When the reaction SiMe2(NMe2)2 → C6H17N2Si* + H* (by C-H scission; SiMe2(NMe2)2 = bis(dimethylamino)dimethylsilane) on bare Mo(110) (1.12 nm² cell) is calculated with rev-vdW-DF2//r²SCAN+rVV10 (remark: not checked against measurements), the reaction energy (from the separated reactants to the adsorbed products, with the surface annealed) is -2.43 eV.